{"formula": "Hf2ZrVN4", "sg": "Cmmm", "xc": "PBEsol", "crystal density [g/cm^3]": 10.61, "mean distance to the closest neighbouring atom [Å]": 2.191, "lattice parameter a [Å]": 6.228, "lattice constant b [Å]": 8.857, "c [Å]": 3.150, "⟨d⟩ from the V site to its 6 NNs [Å]": 2.168}
{"formula": "Ta3Al", "sg": "Pm-3n", "xc": "PBEsol", "crystal density [g/cm^3]": 13.86, "mean distance to the closest neighbouring atom [Å]": 2.651, "lattice parameter a [Å]": 5.149, "⟨d⟩ from the Ta site to its 14 NNs [Å]": 2.992}
{"formula": "InCuO", "sg": "Pma2", "case": "at 4 GPa", "xc": "PBE", "crystal density [g/cm^3]": 6.784, "mean distance to the closest neighbouring atom [Å]": 2.034, "shortest bond length from O to its first coordination sphere [Å]": 1.833, "maximum first-shell bond length around oxygen [Å]": 1.858, "relative change in volume ΔV/V0 [%]": -12.52}
{"formula": "AlB3P4", "sg": "Amm2", "xc": "rVV10", "crystal density [g/cm^3]": 2.047, "mean distance to the closest neighbouring atom [Å]": 1.941, "lattice parameter a [Å]": 3.369, "lattice constant b [Å]": 14.71, "c [Å]": 12.00, "mean first-shell distance at the P site [Å]": 1.954}
{"formula": "Sr2ZrSnO6", "sg": "I4/m", "xc": "PBEsol", "crystal density [g/cm^3]": 5.914, "mean distance to the closest neighbouring atom [Å]": 2.169, "lattice parameter a [Å]": 5.720, "c [Å]": 8.258, "⟨d⟩ from the Zr site to its 6 NNs [Å]": 2.076}
{"formula": "LaScY2O6", "sg": "R3", "xc": "PBE", "crystal density [g/cm^3]": 5.166, "mean distance to the closest neighbouring atom [Å]": 2.204, "lattice parameter a [Å]": 5.798, "c [Å]": 15.16, "mean first-shell distance at the Y site [Å]": 2.276}
{"formula": "zinc blende SiGe", "xc": "PBE", "crystal density [g/cm^3]": 3.816, "mean distance to the closest neighbouring atom [Å]": 2.423, "lattice parameter a [Å]": 5.596, "⟨d⟩ from the Si site to its 4 NNs [Å]": 2.423}
{"formula": "molybdenum monocarbide", "sg": "P6_3/mmc", "measured": "MoC (phase not stated): density = 8.5 g/cm³ (pycnometry)", "xc": "PBE", "crystal density [g/cm^3]": 8.551, "mean distance to the closest neighbouring atom [Å]": 2.205, "lattice parameter a [Å]": 2.913, "c [Å]": 5.707, "⟨d⟩ from the C site to its 6 NNs [Å]": 2.205}
{"formula": "ThZr2O6", "sg": "C2/m", "xc": "r2SCAN", "crystal density [g/cm^3]": 6.403, "mean distance to the closest neighbouring atom [Å]": 2.067, "lattice parameter a [Å]": 10.69, "lattice constant b [Å]": 3.953, "c [Å]": 7.244, "∠(a, c) of the conventional cell [°]": 120.1}
{"formula": "Au3In2Ag", "sg": "C2/m", "xc": "PBEsol", "crystal density [g/cm^3]": 13.53, "mean distance to the closest neighbouring atom [Å]": 2.760, "lattice parameter a [Å]": 9.479, "lattice constant b [Å]": 5.104, "c [Å]": 5.644, "∠(a, c) of the conventional cell [°]": 123.4}
{"formula": "SrPbPI", "sg": "R3m", "xc": "rev-vdW-DF2", "crystal density [g/cm^3]": 5.680, "mean distance to the closest neighbouring atom [Å]": 3.022, "lattice parameter a [Å]": 4.331, "c [Å]": 24.44, "⟨d⟩ from the P site to its 6 NNs [Å]": 2.951}
{"formula": "wurtzite LiBr", "sg": "P63mc", "measured": "LiBr (phase not stated): density = 3.464 g/cm³ (298 K, cubic)", "xc": "PBEsol", "crystal density [g/cm^3]": 2.943, "mean distance to the closest neighbouring atom [Å]": 2.514, "lattice parameter a [Å]": 4.136, "c [Å]": 6.615, "minimum nearest-neighbour distance for Li [Å]": 2.514}
{"formula": "CuAl4", "sg": "Ccce", "xc": "PBEsol", "crystal density [g/cm^3]": 3.445, "mean distance to the closest neighbouring atom [Å]": 2.442, "lattice constant b [Å]": 10.86, "⟨d⟩ from the Cu site to its 8 NNs [Å]": 2.464}
{"formula": "Hg4S2SeTe", "sg": "Pmmm", "xc": "r2SCAN", "crystal density [g/cm^3]": 9.390, "mean distance to the closest neighbouring atom [Å]": 2.819, "lattice parameter a [Å]": 4.035, "lattice constant b [Å]": 5.809, "c [Å]": 8.095, "⟨d⟩ from the Hg site to its 6 NNs [Å]": 2.874}
{"formula": "HfTaW2Mo2", "sg": "Imm2", "xc": "PBEsol", "crystal density [g/cm^3]": 14.72, "mean distance to the closest neighbouring atom [Å]": 2.778, "lattice parameter a [Å]": 5.242, "lattice constant b [Å]": 5.303, "c [Å]": 7.459, "⟨d⟩ from the Ta site to its 16 NNs [Å]": 3.126}
{"formula": "InSc2AlN4", "sg": "P2/m", "xc": "PBE", "crystal density [g/cm^3]": 5.332, "mean distance to the closest neighbouring atom [Å]": 2.196, "lattice parameter a [Å]": 5.405, "lattice constant b [Å]": 3.188, "c [Å]": 5.519, "∠(a, c) of the conventional cell [°]": 109.5}
{"formula": "V2S3Te", "sg": "P3m1", "xc": "rev-vdW-DF2", "crystal density [g/cm^3]": 4.760, "mean distance to the closest neighbouring atom [Å]": 2.412, "lattice parameter a [Å]": 3.264, "c [Å]": 24.63, "⟨d⟩ from the V site to its 6 NNs [Å]": 2.445}
{"formula": "Ta2NbC3", "sg": "P-6m2", "xc": "r2SCAN", "crystal density [g/cm^3]": 10.35}
{"formula": "YSbTeSe", "sg": "R3m", "xc": "PBEsol", "crystal density [g/cm^3]": 6.110, "mean distance to the closest neighbouring atom [Å]": 2.917, "lattice parameter a [Å]": 4.502, "c [Å]": 19.38, "⟨d⟩ from the Sb site to its 3 NNs [Å]": 2.779}
{"formula": "SnGe3O4", "sg": "Pm", "xc": "rev-vdW-DF2", "crystal density [g/cm^3]": 4.969, "mean distance to the closest neighbouring atom [Å]": 1.960, "lattice parameter a [Å]": 4.638, "lattice constant b [Å]": 3.145, "c [Å]": 9.179, "∠(a, c) of the conventional cell [°]": 90.70}
{"formula": "bismuth trioxide", "sg": "R-3c", "measured": "Bi2O3 (monoclinic, P21/c): density = 9200 kg/m³", "xc": "r2SCAN", "crystal density [g/cm^3]": 9.579, "mean distance to the closest neighbouring atom [Å]": 2.254, "lattice parameter a [Å]": 6.362, "c [Å]": 13.83, "⟨d⟩ from the Bi site to its 3 NNs [Å]": 2.254}
{"formula": "MoFeGa", "sg": "I4mm", "xc": "PBEsol", "remark": "doubtful", "crystal density [g/cm^3]": 9.463, "mean distance to the closest neighbouring atom [Å]": 2.495, "lattice parameter a [Å]": 2.836, "c [Å]": 9.664, "⟨d⟩ from the Ga site to its 13 NNs [Å]": 2.702}
{"formula": "AuGaAlP3", "sg": "P3m1", "xc": "PBEsol", "crystal density [g/cm^3]": 5.261, "mean distance to the closest neighbouring atom [Å]": 2.350, "lattice parameter a [Å]": 3.820, "c [Å]": 9.657, "⟨d⟩ from the Au site to its 4 NNs [Å]": 2.400}
{"formula": "AlNbCSi", "sg": "R3m", "xc": "PBE", "crystal density [g/cm^3]": 4.965, "mean distance to the closest neighbouring atom [Å]": 2.257, "lattice parameter a [Å]": 3.054, "c [Å]": 19.87, "⟨d⟩ from the Al site to its 3 NNs [Å]": 2.039}
{"formula": "Nb2TaN3", "sg": "P-6m2", "xc": "r2SCAN", "crystal density [g/cm^3]": 10.43, "mean distance to the closest neighbouring atom [Å]": 2.227, "lattice parameter a [Å]": 2.948, "c [Å]": 17.29, "⟨d⟩ from the Ta site to its 6 NNs [Å]": 2.228}
{"formula": "rock salt barium monosulfide", "measured": "density = 4.25 g/cm³ (cubic, 298 K), a = 6.39 Å (rock salt)", "xc": "PBEsol", "crystal density [g/cm^3]": 4.369, "mean distance to the closest neighbouring atom [Å]": 3.181, "lattice parameter a [Å]": 6.362, "⟨d⟩ from the Ba site to its 6 NNs [Å]": 3.181}
{"formula": "Au2ClBr", "sg": "P4/mmm", "xc": "PBE", "crystal density [g/cm^3]": 9.851, "mean distance to the closest neighbouring atom [Å]": 2.988, "lattice parameter a [Å]": 3.559, "c [Å]": 6.777, "⟨d⟩ from the Au site to its 14 NNs [Å]": 3.237}
{"formula": "C14 TiCr2", "sg": "P63/mmc", "measured": "a = 4.9, c = 7.927 Å (hexagonal, high-temperature form)", "xc": "PBE", "crystal density [g/cm^3]": 6.256, "mean distance to the closest neighbouring atom [Å]": 2.531, "lattice parameter a [Å]": 4.880, "c [Å]": 7.818, "mean first-shell distance at the Cr site [Å]": 2.605}
{"formula": "ZrTaPtZn", "sg": "P4mm", "xc": "r2SCAN", "crystal density [g/cm^3]": 12.72, "mean distance to the closest neighbouring atom [Å]": 2.795, "lattice parameter a [Å]": 3.443, "c [Å]": 5.869, "⟨d⟩ from the Zr site to its 14 NNs [Å]": 3.054}
{"formula": "rhombohedral graphite (carbon)", "sg": "R-3m", "case": "started as C2/m", "measured": "a = 2.461, c = 10.061 Å (graphite β, rhombohedral, hexagonal axes); C (phase not stated): density = 2.26 g/cm³ (293 K)", "xc": "rVV10", "crystal density [g/cm^3]": 2.237, "mean distance to the closest neighbouring atom [Å]": 1.426, "lattice parameter a [Å]": 2.470, "minimum nearest-neighbour distance for C [Å]": 1.426}
{"formula": "Sr2HfTaO6", "sg": "I4/m", "xc": "PBEsol", "crystal density [g/cm^3]": 7.927, "mean distance to the closest neighbouring atom [Å]": 2.140, "lattice parameter a [Å]": 5.686, "c [Å]": 8.172, "⟨d⟩ from the Ta site to its 6 NNs [Å]": 2.010}
{"formula": "GaSb3Se4Te2", "sg": "R3m", "xc": "PBE+D3(BJ)", "crystal density [g/cm^3]": 6.314, "mean distance to the closest neighbouring atom [Å]": 2.839, "lattice parameter a [Å]": 4.024, "c [Å]": 56.60, "⟨d⟩ from the Ga site to its 6 NNs [Å]": 2.721}